Mn₂Ni₄ZnSi (manganese nickel zinc silicide) (R3̄m) | SevenNet-l3i5 (machine-learned potential) | min. optical phonon freq. at Γ (imag. as negative) 88.21 1/cm
6H-cadmium iodide (P3̄m1), -3% biaxial strain in the (0001) plane | PBE+D3(BJ) | min. optical phonon freq. at Γ (imag. as negative) 14.59 1/cm
ordered Si₀.₅Ge₀.₅ (P3m1), +2% biaxial strain in the (10-10) plane | PET-MAD-S 1.6 (machine-learned potential) | min. optical phonon freq. at Γ (imag. as negative) 69.48 1/cm
ordered HgSe₀.₅Te₀.₅ (R3m) | GGA-PBE | min. optical phonon freq. at Γ (imag. as negative) 19.88 1/cm